DFT results

Compound & Symmetry & Case & Functional & Remark & Result \\
\hline
amorphous Al$_2$O$_3$ with 7.2 OH groups/nm² & - & intact adsorbed Mo(NtBu)2(NMe2)2, 0.45 nm⁻² coverage & r2SCAN on r2SCAN+rVV10 geometries & one small patch, and a learned potential made the glass; the surface is metastable, as it has a lower form; at best metastable, as a reacted form is lower; a bond of the surface opens & E$_{vac}$(with adsorbate) − E$_{vac}$(without adsorbate) -0.82 eV \\
otherwise clean Si(001)-2×1 & - & reaction I* + H* → HI(g) (recombinative desorption) at facing atoms of two dimer rows (Ge-I and Ge-H), 2.36 nm² cell & rev-vdW-DF2//r2SCAN+rVV10 & not checked against measurements; a state with two lone dangling bonds may have a lower, spin-polarized form & reaction energy with products at infinite separation 1.61 eV \\
diamond-cubic germanium & - & Cr substitutional (Cr$_{Ge}$), at the measured lattice, charge -1, spin 3/2, about C3v symmetry, nucleus: Cr with 4 Ge at 2.45 to 2.46 Å, part of the defect and with the most spin & r2SCAN on HSE06 geometries & not checked against measurements; may be spin-contaminated; sensitive to the k-mesh; rough, as it's sensitive to the k-mesh & ⁵³Cr quadrupole coupling constant 25.9 MHz \\
orthorhombic (Pca2_1) Hf$_{0.5}$Zr$_{0.5}$O$_2$(001) ferroelectric capacitor with Ta-terminated TaN(111) electrodes at zero bias & - & t$_{FE}$ = 10 cation layers, ordered cations, B1-TaN strained to the FE lattice, abrupt monodomain model, P vs. cubic fluorite & RPBE on r2SCAN+rVV10 geometries & the same calculation in HSE06 missed its lab check; an electrode reconstructed & electron injection barrier at the electrode from which the polarization points away 0.90 eV; φ$_{Bn}$ at the interface where P points from the film into the electrode 1.64 eV; hole Schottky barrier height with polarization pointing away from the interface 3.26 eV; E$_F$ − E$_V$ at the interface that the polarisation points towards 2.52 eV \\
reaction Al(CH3)2Cl* → Al(CH3)Cl* + CH3* on Al/Sc-terminated Al3Sc(111) precovered with 2.5 Me-amd per nm² & - & 2.03 nm² cell, Me-amd: N,N'-dimethylacetamidinate & RPBE//rev-vdW-DF2 & the layer rearranges into a higher form than its reference, and a lower one may exist & saddle-point energy with respect to the gaseous reactant 1.75 eV \\
wurtzite AlN & P63mc & C on N's site next to a vacancy of Al, net spin 0 μB at charge -2 and 1 μB at charge -3, in a metastable form at charge -2 & HISS & the pair isn't bound at some charges; such values missed their lab check & E$_{em}$^vert (e⁻ capture, initial q = -2) 2.35 eV; vertical optical transition energy for electron ionization at q = -3 3.83 eV; photon energy of vertical emission on hole capture at charge -3, if radiative 2.79 eV; vertical photoionization energy for hole emission from charge state -2 4.27 eV \\
gas-phase ion-pair formation e⁻ + Co(CO)(NO)(PMe3) → Co(CO)(PMe3)⁺ + NO⁻ + e⁻ & - & - & ωB97M-V//ωB97X-D3(BJ) & not checked against measurements; spin-contaminated & thermochemical onset at 0 K 7.02 eV \\
O vacancy with added H and F near the interface of SiO2 on the polar faces of 4H-SiC & - & 0.9 Å deep in amorphous SiO$_2$ measured from interface 1, SiO$_2$ on the (0001) Si face of 4H-SiC & HSE06 hybrid DFT & one site in one model; a metastable level; its depth differs with its charge; this method missed its lab check & +1/0 trap level above the valence band edge of 4H-SiC 0.18 eV \\
In-Zn-O in the amorphous phase (In:Zn at. ratio 2:1) & - & O atom (neighbours In at 2.10 Å (which has 5 O), In at 2.15 Å (3 O), In at 2.20 Å (6 O); 3.15 Å from the defect) at an O vacancy (charge 0; the missing O was bonded to 3 In; nearest metals In at 1.6 Å, In at 2.0 Å, In at 2.4 Å, Zn at 3.1 Å and In at 3.5 Å), 1 eV line broadening, absolute energy scale set by the measured peak of ZnO & r2SCAN with half a core hole & not checked against measurements; a learned potential made the glass & oxygen K-edge photoabsorption cross section at peak 1 of 2 1.11 Mb; O K-edge absorption cross section at the 2nd of 2 peaks 0.79 Mb \\
4H-silicon carbide & - & complex of a substitutional Mg impurity at the Si site and a substitutional vanadium impurity at the Si site, 4H polytype, charge +1, spin 1, on the hexagonal site of Si and the quasi-cubic site of Si, about Cs symmetry, nucleus: Si with 4 C at 1.84 to 1.88 Å, 1.84 Å from the atom with the most spin, mean of 2 alike & DD-PBE0 on HSE06 geometries & - & local spin population from Voronoi analysis 0.001 electrons \\
baddeleyite (zirconia) & - & Cl–Ta defect pair (Cl$_{O}$–Ta$_{Zr}$), charge -1, spin 1/2, on the O site with 3 Zr at a mean 2.09 Å, about C1 symmetry, nucleus: Zr with 7 O at 2.07 to 2.30 Å, 3.39 Å from the atom with the most spin & PBEsol on HSE06 geometries & hardly checked against measurements for such a metal; this charge is never the stable one; the isotropic part is numerically unsure by about 3 MHz; the isotropic part lacks core polarization & ⁹¹Zr isotropic hyperfine coupling constant -6.32 MHz \\
MoH2Cp2 adsorbed on Si-terminated tetragonal MoSi2(112) precovered with 6.1 Cl per nm² & - & 1.65 nm² cell & optB88-vdW//rev-vdW-DF2 & the same calculation in rev-vdW-DF2 missed its lab check on clean surfaces; the surface itself rearranges; includes a transfer of charge that depends on the cell, and is probably overstated; the search may have missed a lower arrangement of the layer; may include a further rebuilding of the surface & adsorption energy (negative values indicate binding) -1.10 eV \\
cubic trinickel aluminide & Pm$\bar{3}$m & Br at a vacancy trap on the Al sublattice, relative to the defect-free crystal, Br adjacent to 12 Ni, HBr as Br source and H$_2$ as by-product, pure Al as reservoir for the removed Al & RPBE on rescaled r2SCAN geometries & not checked against measurements; run without spin, though r2SCAN would give the crystal moments & heat of solution without zero-point correction 4.75 eV; solution energy including r2SCAN zero-point energy 4.74 eV \\
CHCCHO + O → CHCCO + OH reaction with all species adsorbed on Rh(100) & - & - & rev-vdW-DF2 & not checked against measurements & ΔE$_{rxn}$ (species adsorbed separately) -0.05 eV \\
the aqueous cleavage of the Si-O bond of Si(CH2CH2CF3)(CH3)2-OSiH3 (a cluster model of a silylated oxide or low-k film) by acid hydrolysis with H3O⁺ & - & 3 further explicit waters, etchant at 1 mol/L, associative path & ωB97M-V/C-PCM//B3LYP-D4 & this method missed its lab check; probably too high, as the hydronium must stay beside the bond & complexation free energy at 25 °C (reactant complex minus separated reactants) 48.7 kJ mol⁻¹; free energy of TS1 (Si–O formation with H transfer) relative to the isolated reactants at 25 °C 102.5 kJ mol⁻¹; Gibbs free energy change for forming the intermediate adduct from the separated reactants at 25 °C 100.9 kJ mol⁻¹; G$_{rel}$ of the product complex (25 °C, reference: infinitely separated reactants) 58.5 kJ mol⁻¹ \\
Ga-Zn-O in the amorphous phase (Ga:Zn at. ratio 1:1) & - & Ga atom (bonded to 5 O; 3.92 Å from the defect) at an O vacancy (charge +2; the missing O was bonded to 1 Ga and 3 Zn; nearest metals Ga at 2.1 Å, Zn at 2.2 Å, Zn at 2.3 Å, Zn at 2.4 Å and Zn at 3.7 Å) & r2SCAN meta-GGA & not checked against measurements; a learned potential made the glass; without the cell's charged background, about 0.2 eV higher per unit of positive charge; with the core hole its sign may differ & ΔE$_B$(Ga 1s, initial state) with respect to the pristine-film Ga average -0.04 eV; ΔE$_B$(Ga 1s, initial state) with respect to the same site in the defect-free cell 0.30 eV \\